1. α-cristobalite SiO2(101) with a single-silanol density of 4.9 nm⁻², band of the O-H stretch of weakly hydrogen-bonded OH bonded to Hf and Si (one mode per cell) at the reacting site after the step In-O-H* + HfCl4 → In-O-HfCl3* + HCl (earlier: InMe3 binds at O-H and loses Me as CH4, then H2O replaces the grafted group's Me with OH, releasing CH4 (twice)), 1.6 nm² cell: DFT-PBEsol (remark: another conformer than in r2SCAN+rVV10; the product may have lower forms) ⟨d⟩ of the stretching bonds 1.010 Å